Crystal; Case; Method; Remark; Initial-state Hf 4f binding-energy shift from the perfect crystal (one atom 3.1 Å from the defect's centre) [eV]; Initial-state Hf 4f binding-energy shift from the perfect crystal (one atom 3.2 Å from the defect's centre) [eV]; Initial-state Hf 4f binding-energy shift from the perfect crystal (one atom 3.3 Å from the defect's centre, the lower in value of 2 sorts there) [eV]; Initial-state Hf 4f binding-energy shift from the perfect crystal (one atom 3.3 Å from the defect's centre, the higher in value of 2 sorts there) [eV]; Initial-state Hf 4f binding-energy shift from the perfect crystal (one atom 3.8 Å from the defect's centre) [eV]
m-HfO2; silicon-lithium pair (Si_{Hf}–Li_{i}), q = -1; DFT-r2SCAN; such values missed their lab check, which had only other elements; -0.35; -0.40; -0.40; -0.33; -0.12